Calculated properties

## CH3CH(CH3)OH* → CH3CH(CH3)O* + H* on Cp-precovered Ru(0001) (1.9 Cp/nm²), slab cell with a surface area of 1.59 nm²
harmonic transition-state theory on RPBE//rev-vdW-DF2 results
remark: any barrier to entering the layer is left out; may be too fast, as any rise to the separated fragments isn't counted
log10 of the reactive sticking coefficient at 300 °C, neglecting site blocking by the layer: -10.8

## elementary step MoF5* → MoF4* + F* on Si-covered Mo(110) with 10.7 preadsorbed Si atoms per nm², slab cell with a surface area of 1.12 nm²
harmonic transition-state theory on RPBE//rev-vdW-DF2 results
remark: may be too fast, as any rise to the separated fragments isn't counted
log10 of the reactive uptake coefficient per gas-surface collision at T = 300 °C: 0.0

## HI* dissociation into H* and I* on Cl-covered Ir(111) (7.8 Cl atoms nm⁻²), slab cell with a surface area of 1.03 nm²
harmonic transition-state theory on optB88-vdW//rev-vdW-DF2 results
remark: the same calculation in rev-vdW-DF2 missed its lab check on clean surfaces' barriers; the search may have missed a lower arrangement of the layer; any barrier to entering the layer is left out
log10 of the reactive sticking coefficient at 300 °C, neglecting site blocking by the layer: -1.0